Calculated properties

gaseous Y(MeCp), name: (methylcyclopentadienyl)yttrium; r²SCAN-D4//ωB97X-D3(BJ) (remark: not checked against measurements); vertical detachment energy of the anion 0.86 eV
ordered In0.125Al0.875N (space group No. 8), As replacing N (AsN), ordered compound, not a random alloy, Wyckoff site 2a, 4 × Al at d_avg = 1.94 Å; DFT-HSE06; zero-phonon line for electron capture in charge state +1 3.46 eV; Franck-Condon shift dFC for capture of an electron by a center of charge +1 0.76 eV; mean phonon energy ħω for electron capture at q = +1 63 meV; lower limit of the Huang-Rhys parameter for electron capture at q = +1 12.1; classical electron capture barrier for charge state +1 2.40 eV; free-to-bound emission peak (radiative electron capture, initial q = +1) 2.70 eV
C2H4 on 1 ML H-capped Si(110) (one H atop each top Si), molecular adsorbate, areal density 0.80 nm⁻²; r²SCAN+rVV10 (remark: at best metastable, as a reacted form is lower in r2SCAN+rVV10); min. nonbonded d(C···Si), C in adsorbate, Si in surface 3.80 Å; maximum adsorption-induced C–H bond length change 0.001 Å; largest adsorption-induced change in C-C bond length 0.000 Å
CrF2 + F⁺ dissociation channel of isolated CrF3⁺; ωB97M-V//ωB97X-D3(BJ) (remark: not checked against measurements); 0 K dissociation energy 10.56 eV
m-ZrO2 (P21/c), epitaxially strained to the (111) plane of the polar phase at 0% biaxial strain, in its own lowest-energy orientation; DFT-PBEsol (remark: not checked against measurements; the monoclinic phase is strongly distorted); shortest pseudocubic lattice parameter 5.086 Å; length of the middle pseudocubic axis 5.184 Å; longest cell edge in the pseudocubic setting 5.399 Å
cubic AlAs, interstitial Ti atom (Ti_i); DFT-r2SCAN; Bader charge on Ti for defect charge state q = +2 1.15 e; Bader charge on Ti for defect charge state q = +1 0.90 e
removal of one fluorine atom from an isolated GeHFCl molecule to leave GeHCl; PBE0-D3(BJ)//ωB97X-D3(BJ) (remark: not checked against measurements); bond cleavage energy at 0 K 3.80 eV
IrAl (space group No. 221); PBEsol + non-self-consistent spin-orbit coupling on rescaled r²SCAN geometries (remark: not checked against measurements); ballistic conductance per cross-sectional area of the bulk crystal for [010] transport at 300 K 0.326 ×10¹⁵ S/m²